{"compound": "HfAl3C2N2", "space_group": "C2/m", "method": "PBEsol", "average volume per atom [A^3/atom]": 10.2}
{"compound": "Ba₂SOCl₂", "space_group": "C2", "system": "with the lattice vectors of Ca₂SOCl₂", "method": "r2SCAN+D3(BJ)", "conduction-band effective mass [mₑ]": 0.79}
{"compound": "SbAs₅S₃Se₆", "space_group": "Cm", "method": "vdW-DF-cx", "hole conductivity effective mass (directional harmonic mean) [mₑ]": 0.353}
{"compound": "PdRb₂S₂", "space_group": "Cmc2₁", "method": "r2SCAN", "average volume per atom [A^3/atom]": 27.3}
{"compound": "Ga3PAs2", "space_group": "C2/m", "system": "C2/m order with 56% unlike pairs", "method": "GFN1-xTB (tight binding)", "remark": "doubtful", "average volume per atom [A^3/atom]": 19.2}
{"compound": "IrMn₃", "space_group": "I4/mmm", "method": "PBEsol", "mass per unit volume [g/cm^3]": 13.01, "mean nearest-neighbour distance [Å]": 2.511, "a [Å]": 3.570, "c lattice constant [Å]": 14.30, "average of the 12 shortest interatomic distances from the Ir site [Å]": 2.526, "experiment": "IrMn3 (L12 (AuCu3 type), Pm-3m): density = 11070 kg/m³"}
{"compound": "MnTiCu", "space_group": "P4/nmm", "method": "PET-OMat-S (machine-learned potential)", "G_VRH [GPa]": 42.28, "aggregate Young's modulus Y (VRH) [GPa]": 112.4, "single-crystal elastic constant C11 [GPa]": 146.3, "single-crystal elastic constant C12 [GPa]": 72.00, "single-crystal elastic constant C13 [GPa]": 106.0, "single-crystal elastic constant C33 [GPa]": 128.3}
{"compound": "Sn₂Zr₂S₅Se₃", "space_group": "P3m1", "method": "rev-vdW-DF2", "hole conductivity effective mass (directional harmonic mean) [mₑ]": 0.321}